crystal, functional, closest atomic contact across the interface [Å], interface dipole [eV]
cubic VH2(111)/cubic HfO2(111) interface, r2SCAN+rVV10, 1.91, 0.32
orthorhombic BaPd(010)/tetragonal CuAlS2(101) interface, r2SCAN+rVV10, 2.41, -1.63
P-6m2 NbN(10-11) on P63mc PbI2(0001) [4H polytype], r2SCAN+rVV10, 2.81, -1.35
C2/m Pt3Si(10-1) on Fd-3m Ge(110), r2SCAN+rVV10, 2.40, 0.67
tetragonal V5Si3(110)/orthorhombic BaTiO3(010) interface, r2SCAN+rVV10, 1.77, 0.39
cubic NiAl(110)/chalcopyrite AgAlTe2(110) interface, r2SCAN+rVV10, 2.30, 0.48
α2-Ti3Al(10-10)/cubic ScN(100) interface, r2SCAN+rVV10, 1.99, 0.48
P4/mmm TiAl(101) on Fm-3m CdO(100), r2SCAN+rVV10, 1.77, 0.74
trigonal Sb2Te(0001)/rhombohedral CdCN2(01-12) interface, r2SCAN+rVV10, 3.17, -0.21
hexagonal CuS(0001)/rhombohedral RbTbSe2(0001) interface, r2SCAN+rVV10, 3.21, 3.40
tetragonal TaO2(100)/cubic Lu2O3(110) interface, r2SCAN+rVV10, 1.88, 2.42
L12 Ni3Si(110)/chalcopyrite CuInTe2(110) interface, r2SCAN+rVV10, 2.40, -0.32
orthorhombic YGe3(010)/tetragonal ScPO4(110) interface, r2SCAN+rVV10, 2.26, -1.07
orthorhombic Y4C5(010)/CaFe2O4-type SrY2O4(100) interface, r2SCAN+rVV10, 2.15, 1.58
cubic YMg(110)/tetragonal NiSi3P4(102) interface, r2SCAN+rVV10, 2.63, -1.09
cubic YZn(100)/tetragonal HgCdTe2(100) [zincblende (110)] interface, r2SCAN+rVV10, 2.91, -1.15